Calculated properties

1. Ca2MgTeS2 (space group C2/c): HSE06 (remark: doubtful: the cell and its end members may not have kept one structure) enthalpy of mixing ΔH_mix from the Immm end members Ca₂MgS₃ and Ca₂MgTe₃ 56.09 meV per atom